Simulation summary

WSe2 with Ta impurities at 10^20.55 cm⁻³, grown at 1100 °C under conditions corresponding to 0.7 on a scale from anion-poor (0) to anion-rich (1) was studied in r2SCAN (remark: an upper limit), where its log₁₀(compensating charge density/cm⁻³) equals 12.